Computed values

When interstitial O (O<sub>i</sub>) in SiO<sub>2</sub> glass (mean over sites) is calculated with HSE06 (remark: this method missed its lab check; a learned potential made the glass; HSE06 spreads holes too much in silica; often inside a band), the vertical level above valence band (charge 0 to +1) is -0.30 eV, the vertical level below conduction band (charge 0 to +1) is 7.79 eV, the vertical level above valence band (charge -1 to -2) is 7.62 eV and the vertical level below conduction band (charge -1 to -2) is -0.12 eV.
We ran HSE06 on In-site Tl (Tl<sub>In</sub>) in InGaZnO<sub>4</sub> glass (mean over sites) (remark: this method missed its lab check; a learned potential made the glass; often inside a band) and found that its vertical level above valence band (charge -1 to -2) is 3.24 eV and its vertical level below conduction band (charge -1 to -2) is -0.58 eV.